DFT results

- amorphous SiO$_{2}$ with an amorphous ZrO$_{2}$ overlayer, interstitial H (charge -1; 2.5 Å into the amorphous SiO2 from the interface; nearest its centre are H at 0.0 Å, Si at 1.4 Å and O at 2.3 Å) in a stack: PBEsol on HSE06 geometries (remark: atoms' shifts narrowly missed their lab check; one small model of the interface) defect-induced initial-state ΔE$_{B}$(O 1s) for one atom at a distance of 2.7 Å from the defect center -0.15 eV, defect-induced initial-state ΔE$_{B}$(O 1s) for one atom at a distance of 3.1 Å from the defect center 0.13 eV, defect-induced initial-state ΔE$_{B}$(Si 2p) for one atom at a distance of 3.1 Å from the defect center -0.24 eV, defect-induced initial-state ΔE$_{B}$(Zr 3d) for one atom at a distance of 3.2 Å from the defect center -0.45 eV, defect-induced initial-state ΔE$_{B}$(O 1s) for one atom at a distance of 3.2 Å from the defect center -0.26 eV, defect-induced initial-state ΔE$_{B}$(Si 2p) for one atom at a distance of 3.2 Å from the defect center -0.03 eV
- Si$_{4}$O$_{5}$N$_{2}$/Si(001), regular Si-Si bond with added F (charge +1; 0.9 Å into the Si from the interface; nearest its centre are F at 0.4 Å, Si at 1.8 Å and Si at 2.0 Å) in a stack: PBEsol on HSE06 geometries (remark: atoms' shifts narrowly missed their lab check; one small model of the interface) defect-induced initial-state ΔE$_{B}$(O 1s) for one atom at a distance of 4.4 Å from the defect center 0.32 eV, defect-induced initial-state ΔE$_{B}$(Si 2p) for one atom at a distance of 5.0 Å from the defect center 0.27 eV, defect-induced initial-state ΔE$_{B}$(Si 2p) for one atom at a distance of 5.1 Å from the defect center 0.30 eV, defect-induced initial-state ΔE$_{B}$(Si 2p) for one atom at a distance of 5.4 Å from the defect center 0.93 eV
- amorphous HfO2 on amorphous In3GaZn2O8, O vacancy with added 2 H (charge +4; 0.7 Å into the amorphous HfO2 from the interface; nearest its centre are O at 0.4 Å, H at 0.7 Å and Zn at 2.0 Å) in a stack: PBEsol on HSE06 geometries (remark: atoms' shifts narrowly missed their lab check; one small model of the interface; includes a wider rearrangement of the stack; the passivant doesn't stay bonded at the defect) defect-induced initial-state ΔE$_{B}$(O 1s) for one atom at a distance of 5.2 Å from the defect center 0.58 eV
- orthorhombic-phase (100) Hf$_{0.5}$Zr$_{0.5}$O$_{2}$ on top of a-SiO$_{2}$, O vacancy with added F (charge 0; spin moment 1 μB; 0.7 Å into the orthorhombic Hf0.5Zr0.5O2 from the interface; nearest its centre are F at 0.0 Å, Hf at 2.1 Å and Zr at 2.1 Å) in a stack: PBEsol on HSE06 geometries (remark: atoms' shifts narrowly missed their lab check; one small model of the interface; the alloy is an ordered stand-in) defect-induced O 1s BE shift without final-state effects (mean of 2 atoms 2.9 Å from the defect center) 0.08 eV, initial-state Si 2p core-electron binding energy shift (ΔCEBE) induced by the defect on one atom lying 3.0 Å from its centre, the lower in value of 2 classes at that radius 0.08 eV, defect-induced Si 2p core-level binding energy shift (initial-state approximation, single atom at 3.0 Å from the defect centre, higher-valued of 2 groups there) 0.15 eV, defect-induced O 1s BE shift without final-state effects (mean of 2 atoms 3.0 Å from the defect center) 0.15 eV, defect-induced initial-state ΔE$_{B}$(O 1s) for one atom at a distance of 3.1 Å from the defect center 0.12 eV, defect-induced initial-state ΔE$_{B}$(Hf 4f) for one atom at a distance of 3.1 Å from the defect center 0.07 eV